Calculated properties

DD-RSH-CAM run on tetragonal magnesium zinc selenide MgZnSe2 [No. 115], In substituting for Zn, atomically ordered alloy finished: shortest In–Se bond length, q = +1 = 2.57 Å, In dopant offset from the lattice site at q = +1 = 0.01 Å, shortest In–Se bond length, q = 0 = 2.71 Å, In dopant offset from the lattice site at q = 0 = 0.02 Å, shortest In–Se bond length, q = -1 = 2.82 Å, In dopant offset from the lattice site at q = -1 = 0.73 Å